DFT results

## tetragonal PtMg2SrGe(100) slab (No. 107), 6.6 Å slab
SG4 results
surface energy σ: 1.09 J m-2